Simulation summary

Si3N4 in P31c, α-Si3N4-type structure, in tension along [2-1-10], other stresses relaxed by r²SCAN → strain perpendicular to both the pulling direction and [01-10] at 1% axial extension -0.2 %, strain perpendicular to both the pulling direction and [01-10] at 2.5% axial extension -0.5 %, strain perpendicular to both the pulling direction and [01-10] at 5% axial extension -0.8 %, strain perpendicular to both the pulling direction and [01-10] at 7.5% axial extension -1.2 %, strain perpendicular to both the pulling direction and [01-10] at 10% axial extension -1.5 %, strain perpendicular to both the pulling direction and [01-10] at 12.5% axial extension -1.8 %
In2O3 in the amorphous phase, In atom (bonded to 5 O; to 6 O without the defect; 2.68 Å from the defect) at an O vacancy (charge +2; the missing O was bonded to 4 In; nearest metals In at 2.1 Å, In at 2.3 Å, In at 2.6 Å, In at 2.7 Å and In at 3.3 Å) by LAK on r2SCAN geometries (remark: such values missed their lab check, which had only other elements; a learned potential made the glass) → quadrupole coupling constant C_Q of ¹¹⁵In 210 MHz
osmium in P63/mmc, #194, diffusion of interstitial N, in the fastest direction, along [001], under 1 bar of N2, as if the solution stayed dilute and no compound formed by r2SCAN+rVV10 + harmonic transition-state theory on rescaled r2SCAN geometries and vibrations (remark: the same calculation in r2SCAN missed its lab check on diffusivities; reaching this path from the most stable site may cost more) → base-10 logarithm of the permeability in atoms per meter per second at 100 °C -41.7, base-10 logarithm of the permeability in atoms per meter per second at 400 °C -15.2, base-10 logarithm of the permeability in atoms per meter per second at 800 °C -2.8
amorphous In-Ga-Zn oxide (In:Ga:Zn = 1:3:6), O atom (bonded to 1 Ga and 3 Zn; 3.34 Å from the defect) at an O vacancy (charge +2; the missing O was bonded to 2 Ga and 2 Zn; nearest metals Zn at 2.1 Å, Ga at 2.5 Å, Zn at 2.5 Å, Ga at 3.3 Å and Ga at 3.3 Å) by r²SCAN (remark: not checked against measurements; a learned potential made the glass; includes a lasting rearrangement of the glass; without the cell's charged background, about 0.2 eV higher per unit of positive charge; with the core hole its sign may differ) → O 1s binding energy shift in the initial-state approximation, relative to the O mean in the pristine film 0.18 eV, ΔEB(O 1s, initial state) with respect to the same site in the defect-free cell 0.22 eV
a single Ta adatom on hydroxylated monoclinic HfO2(-111), with 2.3 terminal OH and 2.3 bridging OH per nm², including any reaction with the surface by r2SCAN+rVV10 (remark: this method missed its lab check; may include a change of the surface itself; it reacts with the surface, and a lower structure may well be missing) → adsorption energy relative to the isolated gas-phase atom (positive = exothermic) 4.13 eV
B1 magnesium oxide, Al_Mg–V_Mg complex, charge 0, spin 1/2, about Cs symmetry, nucleus: O with 5 Mg at 2.14 to 2.22 Å, with the most spin by HSE (remark: HSE06, which gave the structure, may spread the hole too far; its structure isn't quite that of the measured centre) → smallest-magnitude principal value of the ¹⁷O hyperfine tensor 68.9 MHz, intermediate-magnitude principal value of the ¹⁷O hyperfine tensor 68.9 MHz, ¹⁷O HFC principal value Aii (greatest in magnitude) -280 MHz, core-polarisation term of the isotropic ¹⁷O HFCC 97.6 MHz
the aqueous cleavage of the Ge-Ge bond of GeH(GeH3)2-GeH3 (a cluster model of germanium) by acid hydrolysis with H3O⁺, 3 further explicit waters, etchant at 1 mol/L, dissociative path by ωB97M-V/SMD//B3LYP-D4 (remark: this method missed its lab check) → free energy of the pre-reaction complex with respect to the isolated reactants at 25 °C 32.1 kJ/mol, Gibbs energy of the first transition state relative to the separated reactants (Ge-Ge breaks and H transfer, 25 °C) 193.0 kJ/mol, G_INT − ΣG(isolated reactants) at 25 °C for the bond-broken intermediate with the vacated site unoccupied 135.0 kJ/mol, ΔGPC relative to isolated reactants (T = 25 °C) 48.6 kJ/mol
rutile-based superlattice of TiO2 and SnO2 layered parallel to the (101) plane, 1 and 3 cation planes in turn, stress-free, space group Pc, the ideal rutile cell's axes, single domain at 0 K and fixed strain by r2SCAN+rVV10 with PBEsol's Born charges and ε∞ (remark: this method missed its lab check; undoped rutile TiO2 comes out much too soft) → effective dielectric permittivity across the layers for a field swing of ±1 MV/cm 14.5, P(1 MV/cm) − P(0) normal to the layers 1.20 μC/cm2, capacitive energy density with an electric field of 1 MV/cm across the layers 0.60 J/cm³
Ge(100)-(2×1), with one H on each dimer atom, etch step (*Ge)2(*GeH)Ge(NH2) + HF(g) → (*Ge)2GeF(NH2) + *GeH2 (HF breaking the Ge-Ge dimer bond), 1.28 nm² cell by RPBE//r2SCAN+rVV10 (remark: r2SCAN+rVV10 missed its lab check on barriers; a higher saddle may lie on the way) → energy barrier from the adsorbed reactants to the transition state 1.48 eV, barrier height relative to the separated reactants 1.07 eV, back-reaction barrier 1.13 eV
gas-phase ligand-exchange reaction AlH(CH3)2 + SiH(CH3)3 → AlH2(CH3) + Si(CH3)4 by r2SCAN-D4//ωB97X-D3(BJ) (remark: not checked against measurements) → ΔHr(T = 298 K) -0.4 kJ/mol
zinc-blende ZnS in F-43m, P on S's site by HSE (remark: not checked against measurements) → zero-phonon transition energy for electron capture by the q = 0 defect 2.39 eV, relaxation energy E_rel (electron capture, initial charge 0) 0.47 eV, mean phonon energy ħω for electron capture at q = 0 32 meV, lower-bound Huang-Rhys factor for capture of an electron by the defect with charge 0 14.8, classical NMP barrier (e⁻ capture, initial charge state 0) 1.98 eV, emission peak energy for radiative electron capture in charge state 0 1.93 eV
niobium disilicide in P6222, #180, vacancy-assisted Zr migration, on Nb's site, paired with a vacancy of Nb by optB86b-vdW on r2SCAN geometries (remark: not checked against measurements) → solute–vacancy binding enthalpy at 0 K (positive when the pair is bound) 0.12 eV
decomposition of surface-bound CH3CH(CH3)OH to surface-bound CH3CH(CH3)O and H on Ru(0001) with 4.9 coadsorbed C2H5 per nm², 1.02 nm² cell by RPBE//rev-vdW-DF2 (remark: the layer has a lower arrangement that the search missed; the search may have missed a lower arrangement of the layer) → difference in gas-referenced transition-state energy between the covered and clean surfaces (covered − clean) 0.68 eV
otherwise uncovered (10-10) surface of InN, reaction NH3(g) + CH3* → NH2* + CH4(g) (exchange with a surface group; the molecule's H atom bonds to the surface group's C atom, and the rest of the molecule stays on the surface) at a surface In atom, a neighbouring N bears H, 1.61 nm² cell by r2SCAN+rVV10 (remark: not checked against measurements) → adsorption energy before reaction (negative if bound) -1.52 eV, reaction energy from separated reactants to separated products -0.70 eV, ΔE_rxn from the separated reactants to the adsorbed products, prior to desorption -0.65 eV
zinc-blende gallium arsenide, Ga_As–Te_As complex, charge 0, spin 1/2, about Cs symmetry, nucleus: Te with 4 Ga at 2.67 to 2.77 Å, part of the defect, 3.94 Å from the atom with the most spin by r2SCAN on HSE06 geometries (remark: the isotropic part lacks core polarization; in a test radical the isotropic part was over 25% off the all-electron value) → A_iso(¹²⁵Te) -190 MHz, anisotropic ¹²⁵Te hyperfine constant b (A∥ = a + 2b) -59.5 MHz
ordered Hf0.5Zr0.5O2 in Pc, #7, Si_Hf–V_O complex, polar orthorhombic phase, Hf and Zr in alternate (001) planes, charge +1, spin 1/2, on the O site with 2 Hf and 2 Zr at a mean 2.19 Å, about C1 symmetry, nucleus: O with 2 Hf at 2.14 to 2.20 Å and 2 Zr at 2.15 to 2.26 Å, 2.2 Å from the atom with the most spin by HSE (remark: this charge is never the stable one) → spin-up minus spin-down p occupation in the atom's PAW sphere 0.011 electrons